{"formula": "HfZr3NbS10", "sg": "P3m1", "case": "Sb substituting for S (site 7 of 10), 1 in 30", "xc": "r²SCAN+D3(BJ)", "ΔE_sub [eV]": 3.52}
{"formula": "As₃In₅PSb", "sg": "No. 5", "case": "point defect Ge_As (site 2 of 3), 1 in every 9 substituted", "xc": "DFT (r2SCAN)", "ΔE_sub [eV]": 1.46}
{"formula": "Pb7HgTe8", "sg": "Pmmm", "case": "Sb substituting for Te (site 1 of 5), 1 in 16", "xc": "r²SCAN+rVV10", "ΔE_sub [eV]": 1.39}
{"formula": "AlLa₂Pt₄Si₃", "sg": "No. 21", "case": "point defect Pb_Si (4-fold site), 1 in every 9 substituted", "xc": "BEEF-vdW", "remark": "doubtful: it includes the strain energy of another functional's geometry", "ΔE_sub [eV]": 1.55}
{"formula": "Sc7Si2Te2", "sg": "Imm2", "case": "Al substituting for Si, 1 in 6", "xc": "hybrid DFT (HSE06)", "ΔE_sub [eV]": 1.13}
{"formula": "GaInSe₃", "sg": "No. 11", "case": "point defect Cd_In, 1 in every 8 substituted", "xc": "HSE06+D3(BJ)", "remark": "doubtful: it includes the strain energy of another functional's geometry", "ΔE_sub [eV]": 1.14}
{"formula": "epsilon-InSe", "sg": "No. 187", "case": "point defect Au_Se (site 1 of 2), 1 in every 16 substituted", "xc": "rVV10", "ΔE_sub [eV]": 1.74}
{"formula": "ordered Hg₀.₅Zn₀.₅S", "sg": "No. 115", "case": "point defect P_S, 1 in every 16 substituted", "xc": "r²SCAN+rVV10", "ΔE_sub [eV]": 2.02}